Simulation summary

Formula	System	Functional	Remark	¹⁷O a_iso [MHz]	Oxygen-17 principal hyperfine parameter A of smallest magnitude [MHz]	Intermediate-magnitude ¹⁷O A-tensor principal component [MHz]	¹⁷O hyperfine coupling Azz (largest-magnitude principal value) [MHz]
amorphous In-Ga-Zn oxide (In:Ga:Zn = 1:4:1)	O atom (neighbours Ga at 1.87 Å (which has 4 O), Ga at 1.92 Å (4 O), Ga at 1.93 Å (3 O); 2.7 Å from the defect) at an O vacancy holding one H (charge 0; as H on metal; the missing O was bonded to 1 In and 2 Ga; nearest metals Ga at 1.7 Å, In at 2.2 Å, Ga at 2.9 Å, Ga at 3.2 Å and Ga at 3.6 Å)	r²SCAN	not checked against measurements; a learned potential made the glass; it may ionize in a larger cell; this form is never the stable one in HSE06	-147	-133	-134	-174
non-crystalline In-Zn oxide of metal composition In:Zn = 1:1	O atom (neighbours Zn at 2.04 Å (which has 4 O), In at 2.07 Å (4 O), In at 2.19 Å (5 O); 2.4 Å from the defect) at an O vacancy holding one H (charge 0; as H on metal; the missing O was bonded to 3 In; nearest metals In at 2.0 Å, In at 2.3 Å, Zn at 2.8 Å, In at 2.8 Å and Zn at 3.2 Å)	r²SCAN	not checked against measurements; a learned potential made the glass; it may ionize in a larger cell; this form is never the stable one in HSE06	-69.0	-49.0	-50.0	-108
amorphous multicomponent oxide with In, Ga and Zn cations in a mole ratio of 2:3:1	O atom (neighbours Ga at 1.87 Å (which has 4 O), Ga at 1.91 Å (3 O), In at 2.24 Å (6 O); 5.46 Å from the defect) at an O vacancy holding one H (charge 0; as H on metal; the missing O was bonded to 1 In, 2 Ga and 1 Zn; nearest metals Ga at 1.8 Å, Ga at 2.2 Å, In at 2.4 Å, Zn at 2.9 Å and Ga at 3.6 Å)	LAK on r2SCAN geometries	not checked against measurements; a learned potential made the glass; it may ionize in a larger cell; this form is never the stable one in HSE06	-85.0	-77.0	-77.0	-101
amorphous In-Ga-Zn oxide (In:Ga:Zn = 5:1:3)	O atom (neighbours Ga at 1.86 Å (which has 4 O), Zn at 1.99 Å (3 O), Zn at 2.13 Å (4 O), In at 2.20 Å (5 O); 2.46 Å from the defect) at an O vacancy holding one H (charge 0; as H on metal; the missing O was bonded to 2 In and 2 Zn; nearest metals Zn at 2.0 Å, In at 2.1 Å, In at 2.1 Å, Zn at 3.2 Å and Zn at 3.5 Å)	r²SCAN	not checked against measurements; a learned potential made the glass; it may ionize in a larger cell; this form is never the stable one in HSE06	-42.7	-34.3	-34.7	-59.1
non-crystalline Ga-Zn oxide of metal composition Ga:Zn = 1:5	O atom (neighbours Zn at 1.94 Å (which has 4 O), Zn at 1.95 Å (3 O), Zn at 2.00 Å (4 O), Zn at 2.09 Å (5 O); 3.69 Å from the defect) at an O vacancy holding one H (charge 0; as H on metal; the missing O was bonded to 5 Zn; nearest metals Zn at 2.0 Å, Zn at 2.2 Å, Zn at 2.2 Å, Zn at 2.4 Å and Zn at 2.5 Å)	r²SCAN	not checked against measurements; a learned potential made the glass; it may ionize in a larger cell; this form is never the stable one in HSE06	-67.8	-58.3	-58.6	-86.4
amorphous InGaZnO4 of low density (4.75 g/cm³)	O atom (neighbours Ga at 1.87 Å (which has 4 O), In at 2.06 Å (3 O), In at 2.18 Å (5 O); 3.45 Å from the defect) at an O vacancy holding one H (charge 0; as H on metal; the missing O was bonded to 2 In and 1 Zn; nearest metals In at 1.6 Å, Zn at 2.4 Å, In at 2.4 Å, Ga at 3.0 Å and In at 3.7 Å)	HSE06 on r2SCAN geometries	not checked against measurements; a learned potential made the glass; it may ionize in a larger cell; this form is never the stable one in HSE06	-50.9	-41.6	-42.1	-68.9
amorphous multicomponent oxide with In, Ga and Zn cations in a mole ratio of 2:1:1	O atom (neighbours In at 2.10 Å (which has 6 O), In at 2.22 Å (4 O), In at 2.32 Å (6 O), In at 2.36 Å (6 O); 2.91 Å from the defect) at an O vacancy with one H 2.4 Å away (charge 0; as H on metal; the missing O was bonded to 1 In and 2 Ga; the metals nearest to the vacant site are In at 1.8 Å, In at 2.4 Å, Ga at 2.6 Å, Zn at 3.0 Å and Ga at 3.5 Å)	HSE06 on r2SCAN geometries	not checked against measurements; a learned potential made the glass; this form is never the stable one in HSE06	-65.0	-40.0	-41.0	-113
amorphous multicomponent oxide with In, Ga and Zn cations in a mole ratio of 10:1:1	O atom (neighbours Ga at 1.85 Å (which has 4 O), In at 2.05 Å (4 O), In at 2.46 Å (6 O); 3.06 Å from the defect) at an O vacancy (charge +1; the missing O was bonded to 3 In; nearest metals In at 2.2 Å, In at 2.3 Å, In at 2.8 Å, Zn at 3.6 Å and In at 3.7 Å)	r²SCAN	not checked against measurements; a learned potential made the glass; it may ionize in a larger cell; this form is never the stable one in HSE06	-40.1	-30.4	-30.7	-59.2
amorphous Ga-Zn oxide (Ga:Zn = 5:1)	O atom (neighbours Ga at 1.80 Å (which has 3 O), Ga at 1.91 Å (5 O), Ga at 1.95 Å (5 O); 3.27 Å from the defect) at an O vacancy holding one H (charge 0; as H on metal; the missing O was bonded to 2 Ga and 1 Zn; nearest metals Ga at 1.6 Å, Ga at 1.9 Å, Zn at 2.3 Å, Ga at 3.0 Å and Ga at 3.3 Å)	LAK on r2SCAN geometries	not checked against measurements; a learned potential made the glass; this form is never the stable one in HSE06	-45.4	-35.1	-35.4	-65.7
amorphous In-Ga-Zn oxide (In:Ga:Zn = 1:3:2)	O atom (neighbours Zn at 1.86 Å (which has 2 O), Ga at 1.87 Å (5 O), Zn at 1.97 Å (4 O); 1.79 Å from the defect) at an O vacancy with one H 3.9 Å away (charge 0; as H on metal; the missing O was bonded to 2 Ga and 1 Zn; the metals nearest to the vacant site are Zn at 1.4 Å, Ga at 1.9 Å, Ga at 2.3 Å, Zn at 3.1 Å and Zn at 3.7 Å)	r²SCAN	not checked against measurements; a learned potential made the glass; this form is never the stable one in HSE06	-34.7	-20.7	-21.3	-62.2
amorphous multicomponent oxide with In, Ga and Zn cations in a mole ratio of 5:1:6	O atom (neighbours Zn at 1.95 Å (which has 4 O), Zn at 2.07 Å (3 O), In at 2.24 Å (5 O), In at 2.30 Å (6 O); 2.66 Å from the defect) at an O vacancy with one H 2.7 Å away (charge 0; as H on metal; the missing O was bonded to 1 In and 3 Zn; the metals nearest to the vacant site are Zn at 1.9 Å, Zn at 2.0 Å, In at 2.2 Å, Zn at 2.2 Å and Zn at 3.1 Å)	r²SCAN	not checked against measurements; a learned potential made the glass; it may ionize in a larger cell; this form is never the stable one in HSE06	-39.8	-34.5	-35.4	-49.6
amorphous Ga-Zn oxide (Ga:Zn = 1:2)	O atom (neighbours Ga at 1.84 Å (which has 3 O), Ga at 1.94 Å (5 O), Zn at 2.12 Å (4 O); 2.99 Å from the defect) at an O vacancy (charge +1; the missing O was bonded to 3 Ga and 1 Zn; nearest metals Ga at 1.7 Å, Ga at 1.9 Å, Ga at 2.3 Å, Zn at 2.4 Å and Ga at 3.1 Å)	r²SCAN	not checked against measurements; a learned potential made the glass; this form is never the stable one in HSE06	-24.3	-13.4	-13.9	-45.8